Calculated properties

An N atom (bonded to 2 C and Si; one of 2 alike) of intact adsorbed SiMe2(NMe2)2 on Ir(111)-(2×2)-O (θ = 1/4, fcc sites) (areal coverage of 0.98 per square nanometer) was studied in RPBE ΔSCF on r2SCAN+rVV10 geometries (remark: not checked against measurements), where its work-function-corrected N 1s BE shift (adsorbate-free surface Φ added) relative to N bonded to 2 C and Si in gas-phase Me2Si(NMe2)2 equals 0.15 eV. Within CCSD(T)//ωB97X-D3(BJ), gaseous ZrClBr (name: bromochlorozirconium) (remark: not a one-electron transition, so may not be a spectrum's first strong band) is found to have a vertical ionization energy of 7.55 eV. Within HSE06 on r2SCAN geometries, a Zn atom (bonded to 4 O; 3.03 Å from the defect) at interstitial H (charge -1; as a hydroxyl; nearest metals Zn at 2.3 Å, Zn at 2.4 Å, Ga at 3.0 Å, In at 3.0 Å and Zn at 3.0 Å) in a-InGaZnO4 at a low density of 5.53 g/cm³ (remark: such values missed their lab check; a learned potential made the glass; metals trap two of the electrons, and in HSE06 such forms are almost never as stable as charge +1; includes a lasting rearrangement of the glass; the sign means little, as η is near 1) is found to have a ⁶⁷Zn quadrupole coupling constant (C_Q) of -30.7 MHz. Within B3LYP-D4/C-PCM with no outer waters, aqueous [MoO2(C6H5O7)(OH)]²⁻ (distorted octahedral, singlet, ligand bound by 1 alcohol O and 2 carboxyl O, protonated at carboxyl O; ligand, in any protonation state: citrate) is found to have an oxygen–hydrogen bond length for the most positive hydrogen of 0.972 Å, an E_ZPE of 361.6 kJ mol⁻¹ and a CN of Mo of 6. the reaction SiC* → C* + Si* on Al/Co-terminated CoAl(110) was studied in RPBE//rev-vdW-DF2 (remark: not checked against measurements), where its reaction energy with each species adsorbed separately equals -0.52 eV. SiF3–OSiH3 + H2O (aqueous Si–O cleavage assisted by H2SO4, SiO2 cluster model) (3 additional explicit water molecules, 1 M preassociated etchant, associative pathway) was studied in LC-ωPBE-D3(BJ)/SMD//B3LYP-D4 (remark: this method missed its lab check), where its Gibbs free energy change from the separated reactants to the product complex at 25 °C equals 36.0 kJ mol⁻¹. Within PBEsol with a finer k-mesh on r2SCAN+rVV10 geometries, a shorted capacitor of tetragonal (P4mm) BaTiO3 (001) between TiN(001) electrodes (17 cation planes thick, ending in TiO2, rock-salt TiN strained to fit the film, abrupt single-domain model) (remark: the same calculation in r2SCAN+rVV10 missed its lab check; the electrode is strained by up to 6.1%; carriers spilled into the film in r2SCAN+rVV10, so barriers and fields reflect a pinned band edge, not the interface; includes any change in the interface's bonding) is found to have a Φ_n(P away from electrode) − Φ_n(P toward electrode) of 0.22 eV. gaseous ScS (name: scandium monosulfide) was studied in ωB97X-D3(BJ), where its ZPE equals 0.038 eV and its harmonic frequency ω_e equals 618 cm^-1. Within r2SCAN+rVV10//rev-vdW-DF2, the surface reaction CH3C(O)N_ads → CH3CO_ads + N_ads on single-crystal Co(0001) (remark: the same calculation in rev-vdW-DF2 missed its lab check) is found to have an activation energy (E_a) relative to the adsorbed reactant state of 1.28 eV. the fourth transition state in the aqueous cleavage of the Si-O bond of SiF3-OSi(OH)2F (a cluster model of SiO2) by H3PO4 (3 further explicit waters, etchant at 1 mol/L, associative path; at this point: Si-O breaks and H transfer) was studied in B3LYP-D4/C-PCM, where its Si–O distance to the leaving group equals 2.567 Å and its modulus of the imaginary frequency ω_i equals 348 cm^-1. The reaction C2H3O2* + H2O → AcOH + OH* at a full inhibitor layer of acetic acid (bound by AcOH + OH* → C2H3O2* + H2O; 3.9 per nm²) on amorphous Ta2O5 surface bearing 4.7 OH groups per nm² (1.27 nm² surface unit cell, gas-phase pressure of 10 Pa) was studied in transition-state theory on r2SCAN+rVV10 (remark: this method missed its lab check on layers' densities and losses; one patch of a glass that a learned potential made; the reference surface relaxed to a lower form; the slab has a lower form), where its −k_B d ln k_des/d(1/T) of the gaseous product at 250 °C equals 1.42 eV, its log10(A_des / s⁻¹) for the gaseous product at 250 °C equals 17.9, its log10 of the desorption rate constant of the gaseous product in s⁻¹ at 250 °C equals 4.2 and its log10 of the reaction probability at 250 °C equals -5.5. Within LDA on r2SCAN+rVV10 geometries, an unsupported (010) nanosheet comprising 6 cationic layers of orthorhombic Pca21-HfO2 (polarization along c, HF adsorbed on both sides, 2 per side per 26 Å² surface cell) (remark: not checked against measurements; sensitive to the arrangement of H) is found to have a magnitude of the vacuum-level offset between the two faces of 0.00 eV. (CH3)3CN adsorbed on Si-terminated tetragonal WSi2(112) was studied in rev-vdW-DF2, where its net Bader charge of the adsorbate equals -1.43 e, its ΔΦ_ads at an area of 1.24 nm² per adsorbate equals -0.54 eV and its maximum harmonic vibrational wavenumber of the adsorbate equals 3017 cm^-1. Within hybrid DFT (HSE06), Gd,Ti-codoped polar orthorhombic (Pca2_1) HfO2 with Gd on 12.5% and Ti on 6.25% of the cation sites and compensating vacancies on 3.12% of the O sites (fully relaxed (zero stress), one Hf26Gd4Ti2O62 SQS realization, single ferroelectric domain, Voigt axes 1 ∥ long lattice vector and 3 ∥ P counted from fluorite) (remark: not checked against measurements; the polar phase is strongly distorted) is found to have a C44 of 79 GPa, a C55 of 67 GPa and a C66 of 90 GPa. A Ga atom (bonded to 4 O; 2.96 Å from the defect) at an O vacancy holding two H (charge 0; as two H on metals; the missing O was bonded to 1 Ga and 3 Zn; nearest metals Zn at 1.6 Å, Ga at 1.9 Å, Zn at 1.9 Å, Zn at 3.0 Å and Zn at 3.2 Å) in non-crystalline Ga-Zn oxide of metal composition Ga:Zn = 1:2 was studied in DFT (r2SCAN) (remark: such values missed their lab check; a learned potential made the glass), where its C_Q (e²qQ/h) of ⁷¹Ga equals 18.4 MHz and its quadrupolar asymmetry parameter η_Q equals 0.73. Within ωB97M-V//ωB97X-D3(BJ), the gas-phase dissociation C6H5Cl⁺ → C6H4Cl⁺ (SMILES Clc1[c]cccc1) + H (parent molecule: chlorobenzene) (remark: not checked against measurements) is found to have a reaction energy for dissociation at 0 K of 4.54 eV. pseudomorphic Fe on Au(110) was studied in r2SCAN+rVV10 (remark: this method missed its lab check on wetting; two layers have merged into one denser, buckled layer), where its formation energy per atom of monolayer 3 relative to the unstrained bulk metal equals -0.21 eV. Al(C2H5)(CH3) adsorbed on Al-terminated Al3Ta(110) was studied in r2SCAN+rVV10//rev-vdW-DF2 (remark: the same calculation in rev-vdW-DF2 missed its lab check), where its ΔE_f (vs. Al(s), CH4(g), H2(g)) equals 1.56 eV. Within optB88-vdW//rev-vdW-DF2, SiBr(CH3)3 adsorbed on W(110) (remark: the same calculation in rev-vdW-DF2 missed its lab check) is found to have an adsorption energy (negative values indicate binding) of -0.84 eV and a formation energy relative to CH4(g), SiH4(g), HBr(g) and H2(g) of -1.19 eV. Within CCSD(T)//PBE0-D3(BJ), the gas-phase reaction GaCl2(NHtBu) → GaCl2 + NHtBu (remark: not checked against measurements) is found to have a reaction enthalpy for bond cleavage at 298 K of 349.3 kJ mol⁻¹. The ligand transfer O* + BBr3 → O-BBr2* + Br*, which hands Br to a top Mo atom (originally bonded to 6 O) on bare alpha-MoO3(010) (1.29 nm² slab cell) was studied in r2SCAN+rVV10 (remark: the slab may be too thin), where its net Bader charge on the reacting Mo atom at the saddle point equals 2.80 e, its net Bader charge on the reacting O atom at the saddle point equals -1.18 e, its net Bader charge on the reacting B atom at the saddle point equals 1.82 e and its net Bader charge on the reacting Br atom at the saddle point equals -0.45 e. Within r2SCAN+rVV10//rev-vdW-DF2, Zn(C2H5)(dmap) adsorbed on Cu(111) (dmap: 1-dimethylamino-2-propoxide) (remark: the same calculation in rev-vdW-DF2 missed its lab check on binding energies) is found to have a G_ads (harmonic), 10 Pa, 200 °C of -0.60 eV, a G_ads (harmonic), 10 Pa, 300 °C of -0.32 eV and a G_ads (harmonic), 10 Pa, 400 °C of -0.04 eV. Within hybrid DFT (HSE06), the point defect Ge_Si in c-silicon (energetically preferred configuration in each charge state) is found to have a principal value of the isotropic elastic dipole tensor, P, for q = 0 (positive = expansive) of 1.5 eV. Within DFT (r2SCAN), the 24 In atoms in a-InGaZnO (In:Ga:Zn = 2:1:3) (melt-quench model no. 2, without defects) (remark: such values missed their lab check, which had only other elements; a learned potential made the glass) is found to have an average absolute nuclear quadrupole coupling constant C_Q of ¹¹⁵In across all sites of 226 MHz, a mean absolute ¹¹⁵In C_Q of the 15 InO5 sites of 231 MHz and a mean absolute ¹¹⁵In C_Q of the 8 InO6 sites of 216 MHz.